crystal	case	method	remark	result
gas-phase ligand-exchange reaction SiH2I2 + In(CH3)3 → SiHI2CH3 + InH(CH3)2	-	transition-state theory with Eckart tunneling on ωB97M-V//ωB97X-D3(BJ)	not checked against measurements; part of the path wasn't followed, so the barrier may be higher	log10 k at 100 °C (high-pressure limit, k in cm³ molecule⁻¹ s⁻¹) -27.1; log10 k at 200 °C (high-pressure limit, k in cm³ molecule⁻¹ s⁻¹) -24.8; log10 k at 300 °C (high-pressure limit, k in cm³ molecule⁻¹ s⁻¹) -23.2; log10 k at 400 °C (high-pressure limit, k in cm³ molecule⁻¹ s⁻¹) -22.1
BF(a) + H(a) → HF(a) + B(a) on Ir(100)	-	rev-vdW-DF2	this method missed its lab check	transition-state energy relative to the separately adsorbed reactants 1.95 eV
low quartz (silica)	complex of a native O interstitial and a S substitutional on O, most favourable atomic arrangement for each defect charge	DFT-HSE06	the supercell may bias an open shell's anisotropy; not checked against measurements	ΔE_form at ε_vol = -1.5% (hydrostatic), q = +1, E_F at VBM 109 meV; ΔE_form at ε_vol = +1.5% (hydrostatic), q = +1, E_F at VBM -99 meV; strain-induced shift in formation energy under -2% in-plane biaxial strain on (001), q = +1, E_F = E_VBM 280 meV; strain-induced shift in formation energy under +2% in-plane biaxial strain on (001), q = +1, E_F = E_VBM -237 meV; ΔE_form (-1% strain, uniaxial stress ∥ [100], q = +1, E_F at VBM, most stable orientation) 34 meV; ΔE_form (+1% strain, uniaxial stress ∥ [100], q = +1, E_F at VBM, most stable orientation) -105 meV
adsorbed HCOOH on Ru(10-15) bearing 1.2 preadsorbed 2,3-dimethylbutadiene (dmbd) molecules per nm²	1.69 nm² cell, dmbd: 2,3-dimethylbutadiene	RPBE//rev-vdW-DF2	the same calculation in rev-vdW-DF2 missed its lab check on clean surfaces; an adsorbed state may be short-lived; the clean surface's cell may differ in width	coverage-induced change in adsorption energy from the clean surface (positive if weaker) 0.04 eV